First-principles data

Ti₃Sn (Pm3̄m, no. 221), niobium on the tin site, 1 in 8 by r2SCAN+rVV10 -> substitution energy 1.36 eV
SrRh6Sb3As (P-6m2), Pt substituting for Rh (11-fold site), 1 in 18 by WC (remark: doubtful: it includes the strain energy of another functional's geometry) -> substitution energy 0.37 eV
ordered Ga₀.₇₅Al₀.₂₅P (I2₁2₁2₁, no. 24), germanium on the aluminum site, 1 in 4 by optB88-vdW (remark: doubtful: it includes the strain energy of another functional's geometry) -> substitution energy 2.37 eV
W2OF8 (C2/m), Nb substituting for W, 1 in 6 by rVV10 -> substitution energy -3.05 eV
GaAl₄PAs₄ (P1, no. 1), silicon on the arsenic site (site 4 of 4), 1 in 12 by hybrid DFT (HSE06) (remark: doubtful) -> substitution energy 2.76 eV
Mg3ZnSe4 (P-43m), Te substituting for Se, 1 in 16 by SevenNet-0 (machine-learned potential) -> substitution energy 0.75 eV
ordered Ga₀.₆₂₅Al₀.₃₇₅Sb (Cm, no. 8), germanium on the aluminum site (site 2 of 3), 1 in 6 by hybrid DFT (HSE06) (remark: doubtful: it includes the strain energy of another functional's geometry) -> substitution energy 1.45 eV
In6N2P3As (Cm), Si substituting for As, 1 in 4 by r2SCAN+D4 -> substitution energy 1.92 eV
Ba₃W₂O₉ (R3̄c, no. 167), gallium on the tungsten site, 1 in 4 by AM05 (remark: doubtful: it includes the strain energy of another functional's geometry) -> substitution energy 8.73 eV
Li₂CuRhO₄ (P2/m, no. 10), gold on the copper site, 1 in 4 by DFT-LDA (remark: doubtful: it includes the strain energy of another functional's geometry) -> substitution energy 1.79 eV
ordered Hf₀.₂Ti₀.₈C (R3̄m, no. 166), zirconium on the hafnium site, 1 in 4 by hybrid DFT (HSE06) -> substitution energy 0.19 eV
W5Si3 (C2/c), Hf substituting for W (15-fold site), 1 in 20 by DFT (PBEsol) -> substitution energy -1.20 eV
ZnO (P3m1, no. 156), aluminum on the zinc site (site 4 of 5), 1 in 15 by hybrid DFT (HSE06) (remark: doubtful: it includes the strain energy of another functional's geometry) -> substitution energy -2.44 eV
delafossite AgAlO₂ (R3̄m, no. 166), gold on the silver site, 1 in 7 by DFT (PBEsol) -> substitution energy 0.14 eV
ZnSiSb₂ (I4̄2d, no. 122), arsenic on the antimony site, 1 in 32 by DFT (PBEsol) -> substitution energy -0.29 eV
NaHgPbSb (F4̄3m, no. 216), bismuth on the antimony site, 1 in 8 by DFT (PBEsol) -> substitution energy -0.06 eV
RuSn₂ (I4/mcm, no. 140), indium on the tin site, 1 in 16 by PET-OMAD-S (machine-learned potential) -> substitution energy 0.29 eV
MgHg₃Zn₂S₆ (Cm, no. 8), arsenic on the sulfur site (next to 2 Hg and 2 Zn), 1 in 18 by PET-OMat-S+D3(BJ) (machine-learned potential) -> substitution energy 1.83 eV
Ag₃BiSe₄ (C2/m, no. 12), antimony on the selenium site (next to 4 Ag and 2 Bi), 1 in 16 by vdW-DF-cx (remark: doubtful: it includes the strain energy of another functional's geometry) -> substitution energy 0.73 eV
K₃HWOS₄ (Pmn2₁, no. 31), selenium on the sulfur site (site 2 of 3), 1 in 16 by DFT (PBEsol) -> substitution energy 0.40 eV
Ta2S3 (P6322), Hf substituting for Ta (site 1 of 3), 1 in 24 by DFT (PBEsol) -> substitution energy -0.97 eV
Hf₂ZrS₄Se₂, vanadium on the zirconium site in a sheet, 1 in 4 by DFT (PBEsol) -> substitution energy 2.78 eV
BaAu₂Sn (R3̄m, no. 166), cadmium on the gold site, 1 in 16 by DFT (PBEsol) -> substitution energy 0.41 eV
Au₅AgGa (P4/mmm, no. 123), aluminum on the gallium site, 1 in 4 by DFT (r2SCAN) -> substitution energy -0.60 eV
Ta₄CuTe₄Se₄ (I4̄m2, no. 119), ruthenium on the tantalum site, 1 in 8 by DFT (r2SCAN) -> substitution energy 0.49 eV
Mn₂NiO₈, technetium on the manganese site in a sheet, 1 in 6 by hybrid DFT (HSE06) -> substitution energy -3.62 eV
In6Ga2PtO8 (Fm-3m), Co substituting for In, 1 in 12 by DFT (r2SCAN) -> substitution energy 2.26 eV
Mn5Si3-type Y₅Si₃, aluminum on the silicon site, 1 in 12 by DFT-LDA (remark: doubtful: it includes the strain energy of another functional's geometry) -> substitution energy 1.33 eV
Pd₄AgO₈ (C2/m, no. 12), sulfur on the oxygen site (site 2 of 3), 1 in 16 by r2SCAN+D3(BJ) -> substitution energy 0.15 eV
Nb₂W₂S₅Se₃ (P1, no. 1), arsenic on the selenium site (site 3 of 3), 1 in 6 by rVV10 -> substitution energy 1.46 eV
Cu₂ZnSiS₂Te₂ (Fmm2, no. 42), arsenic on the sulfur site, 1 in 8 by DFT (PBEsol) -> substitution energy 1.08 eV
La2PdSi3 (P6/mmm), As substituting for Si, 1 in 12 by r2SCAN+rVV10+SOC (remark: doubtful: it includes the strain energy of another functional's geometry) -> substitution energy -0.41 eV